Simulation summary

[DFT (PBEsol)] FeCoSi2 [P21]: volumetric mass density = 6.65 g/cc, signed distance to the hull of all other phases (positive above) = 9 meV/atom, DOS(EF) = 0.22 per eV per atom